Task: estimate the r²SCAN on HSE06 geometries result for a Be dopant on a Zr site in monoclinic ZrO$_2$ (P2$_1$/c, #14) (charge -1, spin 1/2, about C1 symmetry, nucleus: Be with 3 O at 1.53 to 1.57 Å and 1 Zr at 2.61 Å, part of the defect, 3.27 Å from the atom with the most spin) (remark: this charge is never the stable one).
Answer: isotropic ⁹Be HFCC a$_{iso}$ 0.10 MHz, ⁹Be dipolar HFC constant A$_{dip}$ (A∥ = A$_{iso}$ + 2A_dip) -0.23 MHz, ⁹Be quadrupole coupling constant 1.95 MHz and N↑ − N↓ in the atom's Voronoi cell 0.000 electrons

Q: What does r²SCAN on HSE06 geometries give for a vacant N site adjacent to a Be dopant on a Ga site in wurtzite GaN (P6$_3$mc, #186) (charge +1, spin 1/2, about C3v symmetry, nucleus: Be with 3 N at 1.71 Å, part of the defect, 3.71 Å from the atom with the most spin) (remark: this charge is never the stable one)?
A: The isotropic ⁹Be HFCC a$_{iso}$ is 0.52 MHz, the ⁹Be dipolar HFC constant A$_{dip}$ (A∥ = A$_{iso}$ + 2A_dip) is -0.26 MHz, the ⁹Be quadrupole coupling constant is 2.07 MHz and the N↑ − N↓ in the atom's Voronoi cell is 0.027 electrons.

Task: estimate the DD-PBE0 on HSE06 geometries result for a Sc dopant on an Al site adjacent to a Be dopant on an Al site in wurtzite AlN (charge +1, spin 1, about C1 symmetry, nucleus: Be with 3 N at 1.67 to 1.71 Å, part of the defect, 2.57 Å from the atom with the most spin).
Answer: isotropic ⁹Be HFCC a$_{iso}$ 3.82 MHz, ⁹Be dipolar HFC constant A$_{dip}$ (A∥ = A$_{iso}$ + 2A_dip) -0.37 MHz, ⁹Be quadrupole coupling constant 1.97 MHz and N↑ − N↓ in the atom's Voronoi cell 0.006 electrons

Task: estimate the PBEsol on HSE06 geometries result for a P dopant on a Si site adjacent to a Be dopant on a Si site in 4H-SiC (4H polytype, charge 0, spin 1/2, on the hexagonal site of Si and the quasi-cubic site of Si, about C1 symmetry, nucleus: Be with 3 C at 1.81 to 1.87 Å, part of the defect, 2.28 Å from the atom with the most spin).
Answer: isotropic ⁹Be HFCC a$_{iso}$ 0.05 MHz, ⁹Be dipolar HFC constant A$_{dip}$ (A∥ = A$_{iso}$ + 2A_dip) -1.13 MHz, ⁹Be quadrupole coupling constant 1.44 MHz and N↑ − N↓ in the atom's Voronoi cell 0.052 electrons

Task: estimate the PBEsol on HSE06 geometries result for a C dopant on an O site adjacent to a Be dopant on a Ga site in β-Ga$_2$O$_3$ (C2/m, #12) (charge 0, spin 1/2, on the Ga site with 4 O at a mean 1.84 Å and the O site with 3 Ga at a mean 1.87 Å, about C1 symmetry, nucleus: Be with 3 O at 1.61 to 1.67 Å, part of the defect, 2.35 Å from the atom with the most spin) (remark: this charge is never the stable one).
Answer: isotropic ⁹Be HFCC a$_{iso}$ -3.23 MHz, ⁹Be dipolar HFC constant A$_{dip}$ (A∥ = A$_{iso}$ + 2A_dip) -1.61 MHz, ⁹Be quadrupole coupling constant 1.57 MHz and N↑ − N↓ in the atom's Voronoi cell 0.070 electrons

Task: estimate the DD-PBE0 on HSE06 geometries result for a H interstitial adjacent to a Be dopant on a B site in zinc-blende BN (charge -1, spin 1/2, about C3v symmetry, nucleus: Be with 1 H at 1.49 Å and 4 N at 1.64 to 1.68 Å, part of the defect, 1.49 Å from the atom with the most spin) (remark: this charge is never the stable one).
Answer: isotropic ⁹Be HFCC a$_{iso}$ 2.38 MHz, ⁹Be dipolar HFC constant A$_{dip}$ (A∥ = A$_{iso}$ + 2A_dip) -1.45 MHz, ⁹Be quadrupole coupling constant -0.26 MHz and N↑ − N↓ in the atom's Voronoi cell 0.008 electrons